Computed values

compound & symmetry & case & functional & remark & result \\
\hline
cyclo[C(CHCH$_3$)CHCHCHCHCH]* + O* → cyclo[C(CHCH$_2$)CHCHCHCHCH]* + OH* on Mo(321) & - & - & rev-vdW-DF2 & not checked against measurements & ΔE$_r$ (each adsorbed species calculated separately) 0.29 eV \\
low-density a-InGaZnO$_4$ (ρ = 5.53 g/cm³) & - & In atom (bonded to 6 O; 2.72 Å from the defect) at an O vacancy holding two H (charge +2; as one H on metal and a hydroxyl; the missing O was bonded to 1 In and 2 Ga; nearest metals Ga at 1.7 Å, In at 2.2 Å, Ga at 2.5 Å, Zn at 3.0 Å and Ga at 3.5 Å) & DFT (r2SCAN) & such values missed their lab check, which had only other elements; a learned potential made the glass & nuclear quadrupole interaction constant C_Q(¹¹⁵In) 182 MHz; quadrupole asymmetry parameter η 0.56 \\
the gas-phase reaction Zn(NEt2)2 + HF → ZnF(NEt2) + HNEt2 & - & - & CCSD(T)//PBE0-D3(BJ) & not checked against measurements & ΔrH(298 K) -35.5 kJ mol⁻¹ \\
otherwise hydrogen-terminated silicon (001)-(2×1) with one carbon atom in the nearest equivalent top site not bonded to the reaction site & - & reaction Ge2H6(g) → GeH3* + GeH3* (dissociative adsorption) at the two atoms of one dimer (bare Si and bare Si), slab model with a 2.36 nm² lateral cell & r²SCAN+rVV10 & other bonds change too; the product isn't quite the equation's & zero-point energy correction to the reaction energy from the separated reactants to the product -0.02 eV \\
amorphous form of Ga$_2$O$_3$ & - & O atom (bonded to 3 Ga; 1.59 Å from the defect) at interstitial H (charge -1; as a hydroxyl; nearest metals Ga at 2.5 Å, Ga at 2.5 Å, Ga at 2.8 Å, Ga at 3.0 Å and Ga at 3.0 Å) & HSE06 on r²SCAN geometries & such values missed their lab check; a learned potential made the glass; metals trap two of the electrons, and in HSE06 such forms are almost never as stable as charge +1; includes a lasting rearrangement of the glass & C_Q(¹⁷O) 2.34 MHz \\
HfO2 & Pca21 & Si on Hf's site & DD-RSH-CAM & a charge may not be stable & (0/-1) CTL above the VBM 5.58 eV; (0/-1) CTL below the CBM 1.52 eV; (-1/-2) CTL above the VBM 5.77 eV; (-1/-2) CTL below the CBM 1.33 eV \\
amorphous 1:4:1 indium-gallium-zinc oxide & - & Zn atom (with a share of the trapped electrons; neighbours O at 1.94, 1.97 and 2.19 Å; nearest metal Ga at 2.37 Å; 2.88 Å from the defect) at interstitial H (charge -1; as a hydroxyl; nearest metals Ga at 2.4 Å, Ga at 2.4 Å, Ga at 2.4 Å, Ga at 2.5 Å and Ga at 2.8 Å) & LAK ΔSCF on r²SCAN geometries & not checked against measurements; a learned potential made the glass; it may ionize in a larger cell; metals trap two of the electrons, and in HSE06 such forms are almost never as stable as charge +1; without the cell's charged background, about 0.2 eV higher per unit of positive charge & core-electron binding energy shift ΔCEBE of Zn 2p from the Zn mean in the defect-free film -0.54 eV \\
alpha-quartz silica & P3$_2$21, #154 & N$_\text{O}$, charge state -1 & DFT (r2SCAN) & such values missed their lab check & initial-state E$_B$(defective) − E$_B$(pristine) for O 1s, averaged over 2 atoms 2.7 Å from the defect center -1.37 eV; initial-state E$_B$(defective) − E$_B$(pristine) for O 1s, averaged over 4 atoms 2.8 Å from the defect center -1.38 eV; initial-state E$_B$(defective) − E$_B$(pristine) for O 1s, averaged over 2 atoms 3.2 Å from the defect center -0.85 eV; oxygen 1s initial-state core-level shift (CLS) in binding energy with respect to the pristine crystal, for the one atom with the lower value among 2 inequivalent types 3.4 Å from the center of the defect -0.84 eV; initial-state chemical shift of the oxygen 1s binding energy, referenced to the perfect lattice, for the atom with the higher value of 2 distinct kinds lying 3.4 Å from the centre of the defect -0.75 eV \\
Ru(acac)3 adsorbed on Ru(0001) precovered with 0.6 acac per nm² & - & 1.59 nm² cell, acac: acetylacetonate & r²SCAN+rVV10//rev-vdW-DF2 & the same calculation in rev-vdW-DF2 missed its lab check on clean surfaces & adsorbate binding energy (negative = attractive) -3.70 eV; ΔΔE_ads vs. clean surface (positive = weaker binding) 0.10 eV \\
the reaction N2H4* → 2 NH2* on Ir(111) precovered with 1.2 (MeCp) per nm² & - & 1.61 nm² cell & optB88-vdW//rev-vdW-DF2 & the same calculation in rev-vdW-DF2 missed its lab check on clean surfaces' barriers; the clean surface's cell may differ in width & change in transition-state energy from the clean surface, with both energies relative to the gas 0.35 eV \\
the aqueous cleavage of the Si-N bond of Si(OSiH3)3-NHSiH3 (a cluster model of silicon oxynitride) by F⁻ & - & 3 further explicit waters, etchant at 1 mol/L, associative path & ωB97M-V/SMD//B3LYP-D4 & this method missed its lab check & relative electronic energy of the pre-reactive complex (separated reactants set to zero) -39.8 kJ mol⁻¹; E$_{elec}$ rel. to isolated reactants (TS1, Si-O formation/H transfer) -7.5 kJ mol⁻¹; ΔE$_{elec}$ of the first intermediate (adduct) vs. separated reactants -20.9 kJ mol⁻¹; electronic energy of the transition state involving 2 hydrogen transfers (TS2) referenced to the infinitely separated reactants 3.1 kJ mol⁻¹; ΔE$_{elec}$ of INT2 (adduct) vs. separated reactants -58.5 kJ mol⁻¹; relative electronic energy of TS3 (Si–F bond forming, separated reactants = 0) -21.8 kJ mol⁻¹ \\
free-standing ZrO$_2$ slab (parent phase: polar orthorhombic Pca21, orientation: (011), cation layers: 8) & - & polar axis: c, biaxial strain: -3%, adsorbates per 36 Å² cell: 1 OH⁻ (positive face) + 1 H⁺ (negative face) & r²SCAN+rVV10 & not checked against measurements; it may have no barrier to the lower form; only metastable & cation layer 7–8 spacing (numbering from the +P face) 1.612 angstrom \\
amorphous In-Ga-Zn oxide (In:Ga:Zn = 1:1:4) & - & Ga atom (bonded to 3 O and 1 H; to 4 O without the defect; 1.87 Å from the defect) at an O vacancy holding one H (charge +1; as H on metal; the missing O was bonded to 2 Ga and 1 Zn; nearest metals Zn at 1.9 Å, Ga at 1.9 Å, Ga at 1.9 Å, Ga at 3.2 Å and Ga at 3.4 Å) & HSE06 on r²SCAN geometries & such values missed their lab check; a learned potential made the glass & C_Q(⁷¹Ga) 35.6 MHz \\
bare Si(100) in the p(2×2) buckled-dimer reconstruction & - & Sn atom (in C6H18N3Sn; bonded to 3 N) of reacted Sn(NMe2)4 (split into C6H18N3Sn (on Si) and C2H6N (on Si)), adsorbed at a surface density of 0.85 × 10¹⁴ per cm² & r²SCAN ΔSCF on r²SCAN+rVV10 geometries & its lab check passed, but had no case like this; its calibration, in a metal, may not carry over; other products may be lower & Sn 3d5/2 binding energy (referenced to the vacuum level of the adsorbate-free surface, calibrated to one measured line) 491.46 eV \\
reaction Co(tmeda)* → Co(CH3N(CH3)CH2CHN(CH3)CH3)* + H* on Al/Co-terminated CoAl(110) & - & tmeda: tetramethylethylenediamine & harmonic transition-state theory on RPBE//rev-vdW-DF2 & may include the slab's own magnetism; the barrier may be too low, as DFT didn't follow the whole path & log₁₀ of the forward rate constant k$_f$ (s⁻¹) at 200 °C 1.0; log₁₀ of the forward rate constant k$_f$ (s⁻¹) at 300 °C 3.1; log₁₀ of the forward rate constant k$_f$ (s⁻¹) at 400 °C 4.6; log10 of the reverse rate constant in s⁻¹ at 300 °C, per site at unit coverages 5.6 \\
ScNiP & Pnma & r2SCAN structure, axes b < a < c & LAK + Boltzmann transport with a constant mean free path & not checked against measurements; its Fermi surface is small, so slight doping could change this greatly & transverse ordinary magnetoresistance Δρ/ρ$_0$ (three-axis mean, B × mean free path = 100 T·nm) 7.7 %; transverse ordinary magnetoresistance Δρ/ρ$_0$ (three-axis mean, B × mean free path = 1000 T·nm) 260 %; orbital magnetoresistance with field parallel to current (average of three axes, B times mean free path = 100 T nm) 1.5 %; orbital magnetoresistance with field parallel to current (average of three axes, B times mean free path = 1000 T nm) 20 % \\
gas-phase reaction Hhfac → CF3CCC(CF3)O + H2O & - & Hhfac: hexafluoroacetylacetone (enol), hfac: hexafluoroacetylacetonate & transition-state theory on r²SCAN-D4//PBE0-D3(BJ) with Lindemann falloff & the same calculation in ωB97M-V missed its lab check on main-group rates & log10 k(T, p) in s⁻¹ for T = 300 °C, p = 100 Pa, bath gas N$_2$ -18.5 \\
isolated neutral I–Lu atom pair & - & lowest electronic state obtained, classical binary collision, repulsive part of the potential only, energy in the centre-of-mass frame & scalar-relativistic CCSD(T) & not checked against measurements & momentum-transport cross section for collisions at 100 eV 5.90 Å²; momentum-transport cross section for collisions at 300 eV 3.71 Å² \\
zinc-blende Si$_{0.5}$Ge$_{0.5}$ & - & F$_\text{i}$, ordered alloy, total magnetic moment 0 μB for q = +1 and 1 μB for q = 0 & HISS & the same atoms are lower as another defect; one charge is never the lowest (negative U) & mass-weighted displacement ΔQ between charge states +1 and 0 2.81 amu^½ Å; maximum atomic displacement between charge states +1 and 0 0.31 angstrom \\
isolated neutral Nb–Te atom pair & - & lowest-energy state found, with respect to the isolated atoms & scalar-relativistic CCSD(T) & not checked against measurements & interatomic potential energy U(r) at r = 0.35 Å 8371.0 eV; interatomic potential energy U(r) at r = 0.4 Å 5742.6 eV; interatomic potential energy U(r) at r = 0.45 Å 4118.4 eV; interatomic potential energy U(r) at r = 0.5 Å 3062.4 eV; interatomic potential energy U(r) at r = 0.6 Å 1768.5 eV; interatomic potential energy U(r) at r = 0.7 Å 1031.3 eV \\
a-In-Zn-O (cation ratio In:Zn = 5:1) & - & O atom (of a hydroxyl; neighbours In at 2.10 Å (which has 5 O), In at 2.23 Å (5 O), In at 2.30 Å (5 O); H at 0.974 Å; 0.97 Å from the defect) at interstitial H (charge -1; as a hydroxyl; nearest metals In at 2.4 Å, In at 2.7 Å, In at 2.7 Å, In at 2.7 Å and In at 2.8 Å) & HSE06 ΔSCF on r²SCAN geometries & a learned potential made the glass; it may ionize in a larger cell; metals trap two of the electrons, and in HSE06 such forms are almost never as stable as charge +1; without the cell's charged background, about 0.2 eV higher per unit of positive charge & core-electron binding energy shift ΔCEBE of O 1s from the O mean in the defect-free film 1.31 eV \\
reactant complex of the gas-phase abstraction Rh(C2H4)2(acac) + CH3 → Rh(CH3C(O)CHC(CH2)O)(C2H4)2 + CH4 & - & doublet; acac: acetylacetonate & PBE0-D3(BJ)//ωB97X-D3(BJ) & not checked against measurements & enthalpy at 298 K with respect to the infinitely separated reactants -48.6 kJ mol⁻¹ \\
C-doped InP (F-43m, 6.25% of In sites substituted, 1.2×10²¹ cm⁻³) & - & periodic array of neutral dopants, at the undoped r2SCAN+rVV10 lattice, site symmetry 3m, no spin-orbit coupling & TASK on r²SCAN geometries & not checked against measurements; another form is close in energy, and other methods may prefer it & supercell magnetic moment per dopant atom 1 Bohr magnetons; μ(C) 0.36 Bohr magnetons; magnetic moment μ$_{NN}$ on the neighbors of C 0.00 Bohr magnetons \\
t-Hf$_{0.5}$Zr$_{0.5}$O$_2$:Eu (P42/nmc) with 6.25% Eu on the cation sublattice and 1.56% charge-compensating V_O on the O sublattice & - & 0 GPa, Hf$_{15}$Zr$_{15}$Eu$_2$O$_{63}$ quasirandom supercell, single configuration & DFT (r2SCAN) & not checked against measurements; the tetragonal cell is distorted, and is tetragonal only on average & direction-averaged optical permittivity 4.84 \\